At the HSE06 level, the (110) surface of GdY15O24 [C2] (terminated by YO2 over Y2O2, YO2 and Y, from the bulk band edges) shows an electron affinity of 0.33 eV.
According to r²SCAN, the (110) surface of Cu2Nb8O21 [C2/m] (terminated by O over O and Nb2O, from the bulk band edges) has an electron affinity of 4.21 eV.
At the r²SCAN level, the (010) surface of SrGa2S4 (strontium thiogallate) [Fddd] (terminated by S over Ga, from the bulk band edges) shows an electron affinity of 3.67 eV.
At the HSE06 level, the (100) surface of Ag2CuTaTe4 [P-42m] (terminated by a half-occupied layer of Ag over 2 Te, from the bulk band edges) shows an electron affinity of 2.79 eV.
At the r²SCAN level, the (001) surface of Cu3POSe3 [Cm] (terminated by a half-occupied layer of Cu over Se, from the bulk band edges) shows an electron affinity of 4.01 eV.
At the HSE06 level, the (0001) surface of CaZn2As2 [P-3m1] (ending in Zn over As, from the bulk band edges) shows an electron affinity of 3.28 eV.
According to r²SCAN, the (01-12) surface of Rb2PbCr2O8 [R-3m] (terminated by Rb over O and O, from the bulk band edges) has an electron affinity of 2.60 eV.
According to HSE06, the (100) surface of Ba3SiO5 (tribarium silicate) [I4/mcm] (terminated by Ba over 2 O, from the bulk band edges) has an electron affinity of -0.99 eV.
According to r²SCAN, the (211) surface of RbAu (rubidium auride) [Pm-3m] (terminated by RbAu over RbAu, from the bulk band edges) has an electron affinity of 2.66 eV.
According to r²SCAN, the (21-31) surface of La6MoO12 [R-3] (terminated by O over O and 2 O, from the bulk band edges) has an electron affinity of 2.97 eV.
According to HSE06, the (0001) surface of SrAgP [P6_3/mmc] (terminated by a half-occupied layer of Sr over AgP, from the bulk band edges) (remark: The ionisation energy lies outside the usual range, so it may be wrong) has an electron affinity of 0.41 eV.
At the r²SCAN level, the (100) surface of Ca2TiO4 [Pnma] (terminated by Ca over 2 O, from the bulk band edges) shows an electron affinity of -0.04 eV.
At the r²SCAN+U level, the (001) surface of Ca2AlMoO6 [P2_1/c] (terminated by 2 O over AlMo, from the bulk band edges) shows an electron affinity of 3.87 eV.
According to r²SCAN+rVV10, the (100) surface of orthorhombic CsCaI3 [Pnma] (ending in 2 I over Cs, from the bulk band edges) has an electron affinity of 2.61 eV.
At the HSE06 level, the (011) surface of HgC4N3H5Cl2 [P2_1/m] (terminated by H (out of NH2) over HCl (out of HCl2), 2 C (out of C3N), HgCNH (out of HgC2N2H2), CN (out of C3N), 2 Cl (out of HCl2), NH (out of NH2) and H, from the bulk band edges) shows an electron affinity of 2.64 eV.
At the HSE06 level, the (0001) surface of Ta2O3(SeO4)2 [R-3m] (terminated by O over Se, from the bulk band edges) shows an electron affinity of 5.94 eV.
According to HSE06, the (010) surface of BiRhO3 [Pnma] (ending in half a plane of BiO over O, from the bulk band edges) has an electron affinity of 3.11 eV.
At the r²SCAN level, the (101) surface of La3Gd5O12 [I2_12_12_1] (terminated by LaO2 over Gd2O2, from the bulk band edges) shows an electron affinity of 0.51 eV.
According to r²SCAN, the (010) surface of δ-yttrium disilicate [Pnma] (terminated by Y over 2 O, from the bulk band edges) has an electron affinity of -1.44 eV.
According to r²SCAN+rVV10, the (010) surface of Ba2AlS4 [P-1] (terminated by Ba over Ba and 3 S, from the bulk band edges) has an electron affinity of 2.42 eV.
At the r²SCAN level, the (110) surface of Ba2BiScO6 [Fm-3m] (terminated by a half-occupied layer of O over Ba2BiScO2, from the bulk band edges) shows an electron affinity of 4.21 eV.
At the HSE06 level, the (110) surface of TaPtAl [F-43m] (terminated by TaPtAl over TaPtAl, from the bulk band edges) shows an electron affinity of 3.84 eV.
At the HSE06 level, the (100) surface of celestine (strontium sulfate) (terminated by O over S, 2 O and Sr, from the bulk band edges) shows an electron affinity of 2.18 eV.
According to HSE06, the (0001) surface of BiScWO6 [P-31c] (ending in half a plane of Bi over 3 O, from the bulk band edges) has an electron affinity of 2.94 eV.
At the HSE06 level, the (100) surface of RbH2PO3 (rubidium dihydrogen phosphite) [P2_1/c] (terminated by H over HO, P (out of RbPO), a half-occupied layer of O, RbO (out of RbPO), H and O, from the bulk band edges) shows an electron affinity of -1.36 eV.
According to HSE06, the (001) surface of α-Sr2Cu(BO3)2 (terminated by a half-occupied layer of Cu over O, from the bulk band edges) has an electron affinity of 2.43 eV.
At the HSE06 level, the (100) surface of SrCaZnAs2 [Cmc2_1] (terminated by SrCaZnAs2 over SrCaZnAs2, from the bulk band edges) shows an electron affinity of 2.71 eV.
At the r²SCAN level, the (001) surface of La2W2O9 [P-1] (ending in O over O and O, from the bulk band edges) shows an electron affinity of 3.96 eV.
At the HSE06 level, the (10-10) surface of Li3As (lithium arsenide) [P6_3/mmc] (terminated by a half-occupied layer of Li over Li2As, from the bulk band edges) shows an electron affinity of 2.07 eV.
At the r²SCAN+U+rVV10 level, the (0001) surface of Cs3Cr2Cl9 [P6_3/mmc] (terminated by Cs over 3 Cl, from the bulk band edges) shows an electron affinity of 3.93 eV.
According to HSE06, the (001) surface of Ca4GaNbO8 [P2_1/c] (terminated by O over O and CaO, from the bulk band edges) has an electron affinity of 1.47 eV.
At the HSE06 level, the (221) surface of Ba3Sc(CO3)F7 [Cmcm] (ending in F over O, from the bulk band edges) shows an electron affinity of 0.64 eV.